First-principles data

compound, system, functional, remark, "ΔE_v (E_v minus that of the wurtzite film, anion-referenced) [eV]", "conduction band minimum relative to that of the wurtzite film, aligned at the anions [eV]"
"(Zn, Zr) co-doped layered hexagonal AlN with 8.33% Zn and 8.33% Zr on the cation sites, layers held flat", "pinned to the wurtzite polymorph's (0001) surface mesh, biaxial in-plane strain of +1%, cation disorder from a single Al40Zn4Zr4N48 SQS", HSE06 on r2SCAN+rVV10 geometries, not checked against measurements, 0.87, 0.29